First-principles data

- pristine tungsten (110) substrate, F atom (bonded to 2 W of the surface) of adsorbed atomic F, surface concentration Γ = 0.88 nm⁻²: r²SCAN+rVV10 bond length F-W (to the surface) 2.13 Å, height above the adsorbate-free surface's top heavy atom 1.7 Å